DFT results

| Formula | System | Method | Remark | Bader net atomic charge of the reacting Ta at the saddle point [e] | Bader net atomic charge of the reacting N at the saddle point [e] | Bader net atomic charge of the reacting C at the saddle point [e] | Bader net atomic charge of the reacting H at the saddle point [e] |
|---|---|---|---|---|---|---|---|
| clean c-TaN(100), distorted | reaction HfCpCl3 → C5H4Cl3Hf* + H* (by C-H scission, with the H going to the surface's N; HfCpCl3 = trichloro(cyclopentadienyl)hafnium), slab cell with a surface area of 1.54 nm² | r2SCAN+rVV10 | a structure isn't fully relaxed; the ideal slab's distortion is peculiar to this cell | 1.86 | -1.73 | -0.52 | 0.37 |